Within r2SCAN+rVV10, Ti₃Co₂NiSi₃ (space group P3m1, No. 156) is found to have a calculated electronic band gap of 0.0 eV.
Within optB88-vdW, beta-cristobalite silicon dioxide (space group I-42d, No. 122) ((100) biaxial strain, ε∥ = +2.4%, ε⊥ = 0) is found to have a directionally averaged hole effective mass (harmonic mean) of 2.270 mₑ.
ScS₂ (space group C2/m, No. 12) was studied in r2SCAN+D3(BJ), where its mean atomic volume equals 19 Å3/atom.
Within DFT-HSE06, PdPbCl6 (space group R-3m) (remark: doubtful: it includes the strain energy of another functional's geometry) is found to have a formation energy of -0.6 eV/atom.